CaNbPd6 (P4/mmm)
functional: r²SCAN
remark: doubtful
density of states within about 0.4 eV of the Fermi energy: 0.387 states/eV per atom

Al2Ga2Mn3O12Y (C2/m)
functional: r²SCAN+rVV10
remark: not the ground state; doubtful
harmonic average of the effective mass of holes over crystal directions: 3.586 m_0

Ge8S3SeTe4 (Cm)
functional: r²SCAN
remark: doubtful: it includes the strain energy of another functional's geometry
ΔEf: -0.08 eV atom⁻¹

Cu2O3Sr (Cmmm), substitutional Ta impurity at the Sr site, sublattice concentration 1/6
functional: PET-OMat-S (machine-learned potential)
substitution energy: 0.87 eV